DFT results

ScInSe<sub>2</sub> (space group R-3m, no. 166), temperature: 600, bands: hse06, carriers: holes, doping: 19 by phonons at Γ and the response to a field (r2SCAN+rVV10) → static permittivity, as AMSET was given it 40.7, polar phonon's effective energy 19 meV
Cu<sub>2</sub>ZnI<sub>4</sub> (space group I-42m, no. 121) by r2SCAN+rVV10 → shear modulus 13 GPa, Young's modulus 34 GPa
SiPS (space group Pnma, no. 62) by DFT-r2SCAN → calculated band gap 1.32 eV
ordered In<sub>0.2</sub>Al<sub>0.8</sub>P (space group I-4, no. 82) by r2SCAN+rVV10 → shear modulus 47 GPa, Young's modulus 120 GPa
Sc<sub>5</sub>GaS<sub>4</sub>(310) slab (space group I4/m, no. 87) by DFT-r2SCAN → surface energy 0.73 J/m²
Bi<sub>8</sub>SiF<sub>6</sub> (space group C2/c, no. 15) by DFT-r2SCAN → formation energy -1.54 eV per atom
HgZn<sub>2</sub>Te<sub>3</sub> (space group Cmc2<sub>1</sub>, no. 36) by DFT-HSE06 → calculated band gap 1.37 eV
Tb5YN4 (space group P-3m1) by DFT-r2SCAN → volume 18.6 Å³ per atom